Formula	System	Theory	Remark	Isotropic ²⁹Si hyperfine parameter A_iso [MHz]	²⁹Si anisotropic HFCC A_aniso (A∥ = A_iso + 2A_aniso) [MHz]
Si (elemental silicon)	interstitial yttrium atom (Yᵢ), charge +1, spin 1, about C3v symmetry, nucleus: Si with 4 Si at 2.31 to 2.35 Å, 4.87 Å from the atom with the most spin, mean of 3 alike	DD-PBE0 on HSE06 geometries	the ground state is unsure; the isotropic part lacks core polarization	-8.09	0.10